compound, system, theory, remark, "built-in voltage V_bi (top minus bottom electron barrier, D = 0) [V]"
"shorted parallel-plate capacitor made of (0001)-oriented WZ Al0.67Sc0.33N and (111)-oriented, titanium-terminated TiN electrodes", "8 cation planes thick, ordered alloy with zigzag chains of the rarer cation, rock-salt TiN strained to fit the film, abrupt single-domain model, with Ta in place of the metal of the electrode's first plane at its top interface", PBEsol on r2SCAN+rVV10 geometries, "not checked against measurements; the electrode is strained by up to 5.6%; an electrode reconstructed; such voltages were far off in lab checks, mostly with the wrong sign", -0.05
a shorted capacitor of polar (Pca21) Hf0.5Zr0.5O2 (001) between W(110) electrodes, "8 cation planes thick, ordered alloy, bcc W strained to fit the film, abrupt single-domain model, polarization counted from cubic fluorite, with Ta in place of all the outermost cations and 1/2 O added for each outermost cation at its top interface", PBEsol on r2SCAN+rVV10 geometries, "not checked against measurements; such voltages were far off in lab checks, mostly with the wrong sign", -0.08